Calculated properties

compound, space group, case, theory, remark, result
WNb, Cmmm, -, DFT-LDA, -, density of electronic states g(E) within roughly 0.2 eV on either side of the Fermi level 0.638 states/eV per atom; average Fermi velocity 7.396 10⁵ m/s
InAg, R-3m, -, DFT (PBEsol), -, density of electronic states g(E) within roughly 0.2 eV on either side of the Fermi level 0.362 states/eV per atom; average Fermi velocity 11.60 10⁵ m/s; energy difference ΔE with respect to the P4mm phase -1.50 meV atom⁻¹
NiCoPt2Ge2, P-4m2, -, HSE06 hybrid DFT, -, density of electronic states g(E) within roughly 0.2 eV on either side of the Fermi level 0.259 states/eV per atom
Nb7Ta2, C2/m, -, r2SCAN meta-GGA, -, density of electronic states g(E) within roughly 0.2 eV on either side of the Fermi level 1.382 states/eV per atom
Al2Ag5, I4/mmm, -, HSE06 hybrid DFT, -, density of electronic states g(E) within roughly 0.2 eV on either side of the Fermi level 0.208 states/eV per atom
CoRh2Ta, Ama2, -, HSE06 hybrid DFT, -, density of electronic states g(E) within roughly 0.2 eV on either side of the Fermi level 0.487 states/eV per atom
Pt3TiTa4, Cmmm, -, GAM, -, density of electronic states g(E) within roughly 0.2 eV on either side of the Fermi level 0.797 states/eV per atom
TaNbPdSe6, Cm, -, r2SCAN+rVV10, -, density of electronic states g(E) within roughly 0.2 eV on either side of the Fermi level 0.141 states/eV per atom
RuSr2S4, I4/mmm, -, r2SCAN meta-GGA, -, density of electronic states g(E) within roughly 0.2 eV on either side of the Fermi level 0.643 states/eV per atom
AlCo2AgTe4, I-42m, -, DFT-LDA, not the ground state; doubtful, density of electronic states g(E) within roughly 0.2 eV on either side of the Fermi level 0.883 states/eV per atom
CoPt2Ni5, I4/mmm, +1.5% uniaxial strain along [001], r2SCAN meta-GGA, -, density of electronic states g(E) within roughly 0.2 eV on either side of the Fermi level 1.022 states/eV per atom; degree of spin polarisation around EF -65.92 %; largest atomic spin magnetic moment 2.109 μB
Pd4TiGe3, I4/mmm, -, optB88-vdW, -, density of electronic states g(E) within roughly 0.2 eV on either side of the Fermi level 0.417 states/eV per atom
NiCoCaGe2, I-4m2, -1% biaxial strain in the (001) plane, MGGAC, -, density of electronic states g(E) within roughly 0.2 eV on either side of the Fermi level 0.457 states/eV per atom; degree of spin polarisation around EF 14.94 %; largest atomic spin magnetic moment 1.122 μB
ruthenium diselenide, P42/mnm, -, WC, "doubtful: the average over energy may be far from the value at the Fermi level itself, and can even change the other way", density of electronic states g(E) within roughly 0.2 eV on either side of the Fermi level 0.508 states/eV per atom
Co3SmB2, P6/mmm, -, PBEsol+SOC, -, density of electronic states g(E) within roughly 0.2 eV on either side of the Fermi level 1.801 states/eV per atom; largest atomic spin magnetic moment 5.213 μB; maximum absolute site-resolved orbital moment m_orb 2.153 μB
Pd6NbTa, P-6m2, "+2% biaxial strain in the (11-20) plane, other dimensions held", WC, -, density of electronic states g(E) within roughly 0.2 eV on either side of the Fermi level 0.530 states/eV per atom
Sr2Pt4AgSb3, P-4m2, -4.5% uniaxial strain along [001], OFR2, -, density of electronic states g(E) within roughly 0.2 eV on either side of the Fermi level 0.381 states/eV per atom; uniaxial stress σ (positive in tension) -3.027 GPa
NbMo2Ru3, P-6m2, -, DFT (PBEsol), -, density of electronic states g(E) within roughly 0.2 eV on either side of the Fermi level 0.972 states/eV per atom
AuCu3-type Pt3Pu, -, -, LDA (VWN), doubtful, density of electronic states g(E) within roughly 0.2 eV on either side of the Fermi level 3.076 states/eV per atom; degree of spin polarisation around EF 93.62 %; largest atomic spin magnetic moment 4.284 μB
FeBaGeO6, P312, on the lattice of BaRuGeO6, vdW-DF-C09, -, density of electronic states g(E) within roughly 0.2 eV on either side of the Fermi level 0.571 states/eV per atom; degree of spin polarisation around EF 63.27 %; largest atomic spin magnetic moment 1.878 μB
CuPtCoTi, Pmmm, at 6 GPa, r2SCAN+SOC, -, density of electronic states g(E) within roughly 0.2 eV on either side of the Fermi level 0.237 states/eV per atom; average Fermi velocity 3.548 10⁵ m/s
Ag4Au3, I4/mmm, -, r2SCAN meta-GGA, -, density of electronic states g(E) within roughly 0.2 eV on either side of the Fermi level 0.249 states/eV per atom
MoTa, C2/m, -, DFT-LDA, -, density of electronic states g(E) within roughly 0.2 eV on either side of the Fermi level 0.627 states/eV per atom
Zn2Ru2LaC, P4/mmm, -, r2SCAN meta-GGA, -, density of electronic states g(E) within roughly 0.2 eV on either side of the Fermi level 0.456 states/eV per atom; G_VRH 90.95 GPa; Young's modulus (Voigt–Reuss–Hill average) 228.6 GPa; c11 339.4 GPa; c12 103.7 GPa; c13 80.51 GPa
NiCo3Yb2Si4, C222, -, HSEsol, -, density of electronic states g(E) within roughly 0.2 eV on either side of the Fermi level 0.315 states/eV per atom
epsilon-Fe2N-type ditungsten carbide, -, +0.8% uniaxial strain along [0001], TASK, -, density of electronic states g(E) within roughly 0.2 eV on either side of the Fermi level 0.526 states/eV per atom
InNiY, P-62m, -, r2SCAN meta-GGA, -, density of electronic states g(E) within roughly 0.2 eV on either side of the Fermi level 0.752 states/eV per atom
GaRu2Sc3, P4/mmm, "+2% biaxial strain in the (001) plane, other dimensions held", DFT-LDA, -, density of electronic states g(E) within roughly 0.2 eV on either side of the Fermi level 0.516 states/eV per atom
MnP-type PdSi, Pnma, +0.75% uniaxial strain along [010], optB88-vdW, -, density of electronic states g(E) within roughly 0.2 eV on either side of the Fermi level 0.240 states/eV per atom
SnV2, I4/mmm, +4.5% biaxial strain in the (001) plane, HSE06 hybrid DFT, -, density of electronic states g(E) within roughly 0.2 eV on either side of the Fermi level 0.320 states/eV per atom; average Fermi velocity 4.928 10⁵ m/s
Al6Ag2NiMo, Amm2, -1% uniaxial strain along [100], r2SCAN meta-GGA, -, density of electronic states g(E) within roughly 0.2 eV on either side of the Fermi level 0.289 states/eV per atom; E(ε) − E(0) 0.641 meV atom⁻¹; uniaxial stress σ (positive in tension) -1.345 GPa
TiNbSn2As2, P4mm, +1.5% biaxial strain in the (001) plane, DFT (PBEsol), -, density of electronic states g(E) within roughly 0.2 eV on either side of the Fermi level 0.371 states/eV per atom; E(ε) − E(0) 6.957 meV atom⁻¹; average of the two in-plane principal stresses (tension taken as positive) 3.666 GPa